Simulation summary

| Compound | Space group | System | Method | Remark | Result |
|---|---|---|---|---|---|
| Sb$_{3}$S$_{4}$ | C2/m, no. 12 | - | rev-vdW-DF2 | - | heat of formation -0.3 eV/atom |
| Nb$_{4}$VRu$_{5}$ | P4/mmm, no. 123 | - | GAM | - | near-Fermi-level density of states (DOS, window half-width ≈ 0.2 eV) 1.226 states/eV per atom |
| ReTe$_{2}$Cl$_{12}$ | P$\bar{1}$, no. 2 | -2.4% [001] uniaxial strain | DFT (LDA) | - | net magnetization 0.2 μB/atom |
| HfSe$_{2}$ | P6$_{3}$/mmc, no. 194 | - | MS2 | doubtful: it includes the strain energy of another functional's geometry | heat of formation -1.2 eV/atom |
| Y2CN2O2 | P63/mmc | - | DFT-PBEsol | - | modulus of rigidity (Hill average) 28.89 GPa; modulus of elasticity (Hill average) 80.69 GPa; elastic stiffness c11 194.3 GPa; elastic stiffness c12 93.71 GPa; elastic stiffness c13 88.67 GPa |
| Ir$_{8}$Ga | I4/mmm, no. 139 | - | MACE-MPA-0 (machine-learned potential) | - | cell volume per atom 14 Å³ per atom |
| PbCdSe$_{2}$ | C2/m, no. 12 | - | OFR2 | - | calculated direct gap E$_{g}$,dir 1.189 eV |
| Mg$_{2}$Hg$_{3}$Zn$_{2}$Te$_{7}$ | R3m, no. 160 | biaxially strained by -2.25% in the (10$\bar{1}$0) plane, cell otherwise fixed | DFT-HSE06 | - | calculated bandgap 1.0 eV |